First-principles data

When orthorhombic FeCoB₂ [Pmn2₁] is calculated with r2SCAN meta-GGA, the total magnetic moment per atom is 0.30 μB/atom. We ran optB86b-vdW on Na6Mn2C2AsPO14 [Pm] and found that its total magnetic moment per atom is 0.38 μB/atom. We ran DFT (PBE) on the (112̄0) face of trigonal CoPtCu [P3m1] (film 5.3 angstroms in thickness) and found that its total magnetic moment per atom is 0.71 μB/atom. We ran AM05 on the (110) face of tetragonal FeNi₂ [I4/mmm] (film 8.9 angstroms in thickness) and found that its total magnetic moment per atom is 1.35 μB/atom. When FePtNi [P3m1] is calculated with DFT (PBEsol), the total magnetic moment per atom is 1.24 μB/atom. When the (101) face of tetragonal BaMn₂P₂ [I4/mmm] (film 10.8 angstroms in thickness) is calculated with vdW-DF-C09, the total magnetic moment per atom is 0.74 μB/atom. When the (100) face of monoclinic FePtPd₂Ni₂ [C2] (film 8.7 angstroms in thickness) is calculated with r2SCAN meta-GGA, the total magnetic moment per atom is 0.97 μB/atom. When the (110) face of tetragonal MnNiAl₂ [P4/mmm] (film 9.9 angstroms in thickness) is calculated with DFT (PBEsol), the total magnetic moment per atom is 0.64 μB/atom. We ran DFT (PBE) on the (100) face of tetragonal lithium iron arsenide (LiFeAs) [P4/nmm] (film 7.6 angstroms in thickness) and found that its total magnetic moment per atom is 0.59 μB/atom. We ran DFT (PBEsol) on the (111) face of L12-ordered Fe₃Pt (film 4.2 angstroms in thickness) and found that its total magnetic moment per atom is 2.22 μB/atom. When the (101) surface of L10 NiFe [P4/mmm] (10.3 Å film) is calculated with r2SCAN+rVV10, the total magnetic moment per atom is 1.81 μB/atom. When the (110) face of tetragonal RuFe₂Ni [P4/mmm] (film 8.4 angstroms in thickness) is calculated with DFT (PBEsol), the total magnetic moment per atom is 1.74 μB/atom. We ran HSE06 hybrid DFT on a free-standing 2D crystal of trigonal NaTiWO₄ [P3m1] (1L) and found that its total magnetic moment per atom is 0.11 μB/atom. We ran DFT-LDA on rhombohedral TiIn₃O₆ [R3] and found that its total magnetic moment per atom is 0.00 μB/atom. We ran r2SCAN+D3(BJ) on a sheet of O1-CoO2 [P-3m1] (1 layer) and found that its total magnetic moment per atom is 0.33 μB/atom. We ran LDA+U on the (0001) face of ilmenite-type cobalt(II) titanate (film 14.0 angstroms in thickness) and found that its total magnetic moment per atom is 0.60 μB/atom. We ran DFT (PBEsol) on Fe9In2GeC3 [P-3m1] and found that its total magnetic moment per atom is 0.56 μB/atom. When the (111) face of L12 Pd₃Fe [Pm3̄m] (film 8.8 angstroms in thickness) is calculated with DFT (PBE), the total magnetic moment per atom is 1.05 μB/atom. We ran DFT (PBEsol) on the (110) face of tetragonal CoAgAl₂ [P4/mmm] (film 8.1 angstroms in thickness) and found that its total magnetic moment per atom is 0.01 μB/atom. We ran revPBE on tetragonal KFe₂As₂ [I4/mmm] and found that its total magnetic moment per atom is 0.33 μB/atom. When the (010) face of orthorhombic Na₂MnCl₄ [Pbam] (film 18.1 angstroms in thickness) is calculated with DFT (PBE), the total magnetic moment per atom is 0.71 μB/atom. When orthorhombic Zr₄MnAl₇ [Amm2] is calculated with DFT-LDA, the total magnetic moment per atom is 0.17 μB/atom. When the (0001) surface of hcp Co [P63/mmc] (10.1 Å film) is calculated with DFT (PBEsol), the total magnetic moment per atom is 1.68 μB/atom. We ran r2SCAN meta-GGA on spinel Fe₂MnO₄ [Fd3̄m] (remark: not the ground state) and found that its total magnetic moment per atom is 2.02 μB/atom. In the lab, it shows a saturation moment per atom of 0.65 μB (spinel). We ran DFT (PBEsol) on the (010) face of rhombohedral CdCrTe₂ [R3m] (film 8.9 angstroms in thickness) and found that its total magnetic moment per atom is 0.96 μB/atom. We ran DFT (PBEsol) on the (001) face of monoclinic NiAu [C2/m] (film 17.1 angstroms in thickness) and found that its total magnetic moment per atom is 0.23 μB/atom. We ran HSE06 hybrid DFT on TaCrN2 [P3m1] and found that its total magnetic moment per atom is 0.42 μB/atom. When the (110) face of B2 NiMn [Pm3̄m] (film 6.2 angstroms in thickness) is calculated with r2SCAN meta-GGA, the total magnetic moment per atom is 2.35 μB/atom. When a (001) slab of PtCu₄ (~13 Å thick ({110} of the parent cubic lattice), outermost Cu replaced by Ni) is calculated with WC, the total magnetic moment per atom is 0.15 μB/atom. We ran DFT (PBE) on monoclinic HfZrVTiO₈ [Pm] and found that its total magnetic moment per atom is 0.08 μB/atom. When the (001) surface of rutile MnF2 [P42/mnm] (8.3 Å film) is calculated with DFT (PBEsol) (remark: not the ground state), the total magnetic moment per atom is 1.67 μB/atom. When the (001) face of wolframite-type nickel tungstate (film 5.0 angstroms in thickness) is calculated with LAK, the total magnetic moment per atom is 0.33 μB/atom.